Simulation summary

At the DFT-HSE06 level, a nearest-neighbor Sn(Si)–Ga(Si) pair in diamond cubic elemental silicon (space group #227) (charge 0, spin 1/2, about C3v symmetry, nucleus: Si with 3 Si at 2.34 to 2.35 Å and 1 Sn at 2.53 Å, 2.53 Å from the atom with the most spin, mean of 3 alike) (remark: probably depends on the cell's size; the isotropic part lacks core polarization) shows a smallest-magnitude principal value of the ²⁹Si hyperfine tensor of -4.59 MHz, a middle principal silicon-29 HFC value by magnitude of 5.89 MHz and a silicon-29 hyperfine interaction along the principal axis of strongest coupling of 6.94 MHz. At the DFT-HSE06 level, a nearest-neighbor Hᵢ–C(Si) pair in 4H-carborundum (4H polytype, charge 0, spin 1/2, on the hexagonal site of Si, about Cs symmetry, nucleus: Si with 4 C at 1.88 to 2.00 Å, 3.19 Å from the atom with the most spin) (remark: the isotropic part lacks core polarization) shows a smallest-magnitude principal value of the ²⁹Si hyperfine tensor of -75.1 MHz, a middle principal silicon-29 HFC value by magnitude of -75.4 MHz and a silicon-29 hyperfine interaction along the principal axis of strongest coupling of -94.3 MHz. At the DFT-HSE06 level, a nearest-neighbor P(Si)–B(Si) pair in quartz (silicon(IV) oxide) (space group #154) (charge -1, spin 1/2, about C1 symmetry, nucleus: Si with 4 O at 1.60 to 1.63 Å, 3.13 Å from the atom with the most spin) (remark: this charge is never the stable one; the isotropic part lacks core polarization) shows a smallest-magnitude principal value of the ²⁹Si hyperfine tensor of -8.82 MHz, a middle principal silicon-29 HFC value by magnitude of -9.25 MHz and a silicon-29 hyperfine interaction along the principal axis of strongest coupling of -15.7 MHz.